Simulation summary

## CoCl2(10-14) facet, reaction Co(hfac)* + Cl* → Co vacancy + CoCl(hfac)(g) at a top Co atom (originally bonded to 5 Cl), 1.49 nm² surface cell
rev-vdW-DF2//r2SCAN+rVV10 results
remark: not checked against measurements
desorption energy of the etch product: 1.32 eV

## free-standing ZrO2 slab (parent phase: monoclinic P21/c, orientation: (001), cation layers: 8), bare surfaces
one-shot HSE06 on r2SCAN+rVV10 orbitals and geometries results
remark: this method missed its lab check; the k-mesh can miss a band edge
ionisation energy (from the bulk band edge, mean of both faces): 8.33 eV

## CH3CH(C)NCHCNC on Ni(111)
optB88-vdW//rev-vdW-DF2 results
remark: the same calculation in rev-vdW-DF2 missed its lab check
formation energy (against CH4(g), NH3(g) and H2(g)): 8.12 eV

## amorphous SiO2 with 4.1 OH per nm², reaction O-[C6H15Si]* + Hf(NMe2)4 → O-Hf(NMe2)3* + [C6H15Si]NMe2 (Hf(NMe2)4 = tetrakis(dimethylamido)hafnium) at a full inhibitor layer of butyl(dimethylamino)dimethylsilane (bound by SiMe2(nBu)(NMe2) + H* → SiC6H15* + C2H7N; 2.1 per nm²), 1.45 nm² cell
ωB97M-V//r2SCAN+rVV10 results
remark: not checked against measurements; from a constrained structure, not a true saddle; one patch of a glass that a learned potential made; the slab has a lower form; the true top may be higher
transition-state energy (relative to the separated reactants): 0.68 eV
activation barrier (from the adsorbed state): 1.60 eV

## hydroxylated (-111) surface of monoclinic HfO2, bearing 2.3 terminal and 2.3 bridging OH groups per square nanometre, reaction O-H* + SiMe3(NEt2) → O-SiMe3* + HNEt2 (first ligand exchange), 1.31 nm² surface cell
HSE06-D3(BJ)//r2SCAN+rVV10 results
remark: r2SCAN+rVV10 missed its lab check on barriers; a lower path may exist
activation barrier (from the adsorbed state): 0.86 eV
transition-state energy (relative to the separated reactants): -0.34 eV
reverse barrier (from the adsorbed products): 1.17 eV
overall barrier (largest rise from any state to a later one, desorption included): 0.86 eV

## clean Si(001)-2×1, reaction C2H4(g) → C2H4* (addition to dangling bonds; one C atom bonds to each site) at neighbouring atoms of two dimers in one row (bare Si and bare Si), 2.36 nm² cell
HSE06-D3(BJ)//r2SCAN+rVV10 results
remark: not checked against measurements
adsorption energy before reaction (negative if bound): -0.86 eV

## gas-phase dissociative ionization e⁻ + SiMe(OH) → Si(OH)⁺ + CH3 + 2 e⁻
B2GP-PLYP-D3(BJ)//ωB97X-D3(BJ) results
remark: not checked against measurements
thermochemical threshold energy at 0 K: 9.66 eV

## gaseous ZrCl4(C2H4), name: tetrachloro(ethylene)zirconium
ωB97M-V//ωB97X-D3(BJ) results
C 2p share of the orbital emptied by vertical ionization: 54 %
Cl 3p share of the orbital emptied by vertical ionization: 43 %
root-mean-square radius of the orbital emptied by vertical ionization: 2.3 Å

## InGaZnO4 in the amorphous state, O atom (bonded to 3 Ga; 2.43 Å from the defect) at interstitial H (charge -1; as a hydroxyl; nearest metals In at 2.5 Å, Ga at 2.6 Å, Ga at 2.7 Å, In at 2.8 Å and Ga at 2.9 Å)
r²SCAN results
remark: such values missed their lab check; a learned potential made the glass; metals trap two of the electrons, and in HSE06 such forms are almost never as stable as charge +1
quadrupole coupling C_Q of ¹⁷O: 4.89 MHz
field-gradient asymmetry η: 0.25

## Si0.5Ge0.5(100)-(2×1), with one H on each dimer atom versus amorphous SiO2 with 4.1 OH per nm², initial uptake of tricarbonyl(trimethylenemethane)ruthenium after the inhibitor (dimethylamino)trimethylsilane (100 Pa; a layer with a one-molecule gap in each cell wherever it stays), precursor partial pressure 10 Pa
transition-state theory on optB88-vdW//r2SCAN+rVV10 (no better than guessing on published processes) results
remark: r2SCAN+rVV10 missed its lab check on sticking probabilities; first steps on ideal surfaces, not a film's selectivity; one patch of a glass that a learned potential made; the limits are for a further step that takes 1 s or no time; the reference surface relaxed to a lower form; the slab has a lower form; this approach missed its lab check on selectivity; uptake on H-terminated SiGe is rough; uptake on SiO2 is rough
lower limit of log10 of the uptake rate on H-terminated SiGe over that on SiO2 (250 °C): -0.1
upper limit of log10 of the uptake rate on H-terminated SiGe over that on SiO2 (250 °C): 2.0

## manganese-doped ZrO2 in the polar Pca2_1 phase, Mn on 3.12% of cation sites with compensating V_O on 1.56% of O sites, zero stress, one Zr31MnO63 SQS supercell, coherent switching path through the t-phase
r²SCAN results
remark: not checked against measurements
switching barrier: 32.0 meV per formula unit
energy of the reversed state relative to the start, with the dopants left in place: 8.8 meV per formula unit
spontaneous polarization (half the charge switched along c): 47.5 μC/cm²

## the gas-phase dissociation ZnMe2(NMe3) → ZnMe(NMe3) + CH3
PBE0-D3(BJ)//ωB97X-D3(BJ) results
remark: not checked against measurements
bond dissociation energy at 0 K: 3.05 eV

## cubic ScAl3 in Pm-3m, Fe replacing Al (FeAl)
r²SCAN results
Bader charge of Fe: -0.73 e
magnetic moment of Fe: 2.50 μB
relaxation volume: -2.7 Å³
shortest Fe-Al distance: 2.79 Å
shortest Fe-Sc distance: 2.91 Å

## W(100) (bcc) + 8.1 at./nm² N (random deposition + anneal), 2 structures sampled and averaged, surface repeat unit of 161 Å²
r²SCAN results
remark: not checked against measurements; the bare face reconstructs in this cell
fraction of reflected electrons that keep their in-plane wavevector: 0.36
fraction of electrons reflected into another band: 0.40

## Mo2 cluster adsorbed on monolayer WS2, without surface reaction
GGA-PBEsol results
remark: the same calculation in r2SCAN+rVV10 missed its lab check
energy of the heaped or upright form less the flat-lying form: 0.31 eV

## insertion reaction GeH4 + SiCl2 → GeH3SiHCl2 in the gas phase
ωB97M-V//ωB97X-D3(BJ) results
reaction enthalpy at 298 K: -139.4 kJ/mol
Gibbs energy of reaction at 100 °C and 1 bar: -88.4 kJ/mol
Gibbs energy of reaction at 200 °C and 1 bar: -74.5 kJ/mol
Gibbs energy of reaction at 300 °C and 1 bar: -60.7 kJ/mol
Gibbs energy of reaction at 400 °C and 1 bar: -47.0 kJ/mol

## isolated neutral B–Kr diatomic system, lowest-lying state found, measured from the free-atom dissociation limit
scalar-relativistic LDA results
remark: not checked against measurements
interaction energy (1.5 Å apart): 4.836 eV
interaction energy (1.6 Å apart): 3.195 eV
interaction energy (1.8 Å apart): 1.380 eV
interaction energy (2 Å apart): 0.524 eV
interaction energy (2.2 Å apart): 0.108 eV
interaction energy (2.4 Å apart): -0.082 eV

## CHCHCHO* dissociation to CHCHCO* + H* at the (111) surface of copper
rev-vdW-DF2 results
remark: not checked against measurements
reaction energy (each species adsorbed separately): 0.50 eV

## ZrO2 in the polar orthorhombic phase (space group Pca2_1, No. 29) with uncompensated V_O on 3.12% of O sites, (001)-oriented layer strained -2% along both in-plane axes, Zr32O62 cell
r2SCAN+rVV10 results
remark: not checked against measurements
lattice constant a: 5.163 Å
lattice constant b: 4.962 Å
lattice constant c: 5.135 Å

## isolated neutral Ca–Ti diatomic system, lowest-lying state found, measured from the free-atom dissociation limit
scalar-relativistic r2SCAN results
remark: not checked against measurements; r2SCAN's free Ti atom has a configuration that isn't the lowest in CCSD(T)
interaction energy (0.8 Å apart): 188.3 eV
interaction energy (0.9 Å apart): 118.9 eV
interaction energy (1 Å apart): 79.11 eV
interaction energy (1.1 Å apart): 52.06 eV
interaction energy (1.2 Å apart): 34.61 eV
interaction energy (1.3 Å apart): 22.90 eV

## amorphous In-Ga-Zn oxide (In:Ga:Zn = 4:2:3), O atom (bonded to 1 In, 1 Ga and 1 Zn at 1.85 to 2.16 Å), defect-free, quenched sample 5
r²SCAN results
remark: such values missed their lab check; a learned potential made the glass
quadrupole coupling C_Q of ¹⁷O: 4.63 MHz
field-gradient asymmetry η: 0.82

## aqueous conversion of [Cu(C3H4N2)2(H2O)4]²⁺ (octahedral, doublet, ligand bound by 2 ring N, protonated at ring N ×2) to [Cu(C3H4N2)2(H2O)3]²⁺ (square pyramidal, doublet, ligand bound by 2 ring N, protonated at ring N ×2), balanced by liquid water; ligand, in any protonation state: imidazole
LC-ωPBE-D3(BJ)/SMD//B3LYP-D4 with no outer waters results
remark: not checked against measurements
standard Gibbs energy change at 25 °C: -5.3 kJ/mol

## Ru(OH) on Ru(10-15)
rev-vdW-DF2 results
net Bader charge on the adsorbate: -0.39 e
work function change on adsorption (one adsorbate per 1.35 nm²): -0.38 eV
highest harmonic wavenumber of the adsorbate: 3638 cm-1

## cyclo[CH(SiH2)CHCHCHCH](ads) → Cp(ads) + SiH2(ads) on the mixed Ru/Si-terminated (110) surface of CsCl-structured RuSi
rev-vdW-DF2 results
remark: not checked against measurements
reaction energy (each species adsorbed separately): 0.58 eV